Simulation summary

- Sc2SbTe (space group R-3m): r2SCAN+SOC density of states within about 0.4 eV of the Fermi energy 0.536 states/eV per atom
- Ni3GeTe2 (space group P63/mmc, no. 194): DFT-LDA (remark: without LO-TO splitting) ω_max(Γ) 326 cm-1
- In5LiPr (space group P4/mmm, no. 123): r2SCAN meta-GGA magnetization M 0.4 Bohr magnetons per atom
- CoTiO3 (space group R-3), (0001) surface, 9.2 Å film: r2SCAN meta-GGA vacuum work function 4.6 eV